First-principles data

Si(111) terminated with one H per outermost Si atom, etch step (*Si)SiH2(OH) + HF(g) → *SiH + SiH2F(OH)(g) (HF breaking the last Si-Si back bond), A = 1.15 nm² per surface cell; RPBE//r2SCAN+rVV10 (remark: not checked against measurements); energy of adsorption before the reaction step (negative if bound): -0.20 eV; overall reaction energy, separated reactants to separated products: -1.38 eV; reaction energy from the separated reactants to the adsorbed products, before desorption: -1.28 eV; ΔE_des of the gaseous product: -0.10 eV
α-cristobalite SiO2(101) with 4.9 single silanols per nm², reaction O-TaCl4* + BH3 → O-TaHCl3* + BH2Cl (ligand swap with a co-reactant; following O-H* + TaCl5 → O-TaCl4* + HCl; the grafted Ta is bonded to one O and one OH of the surface), 1.63 nm² cell; rev-vdW-DF2//r2SCAN+rVV10 (remark: not checked against measurements); energy of adsorption before reaction, with negative values for bound states: -0.84 eV; reaction energy ΔE, separated reactants → separated products: 0.48 eV; reaction energy at the most stable site found, from separated reactants to separated products: 0.29 eV; reaction energy from separated reactants to adsorbed products, before desorption: -0.12 eV; energy of desorption of the gaseous product: 0.60 eV